## NbCo3Ge2 (niobium cobalt germanide) in No. 123
GGA-PBEsol results
N(E) within ~0.2 eV of EF: 0.741 states/eV per atom
spin polarization P close to the Fermi level: 4.27 %
highest spin magnetic moment among all atomic sites: 0.434 Bohr magnetons
MAE (positive for easy axis): -0.004 meV atom⁻¹
uniaxial magnetocrystalline anisotropy constant Ku (positive for easy axis): -0.049 MJ/m³
orbital moment m_orb of the most strongly magnetic element: 0.017 Bohr magnetons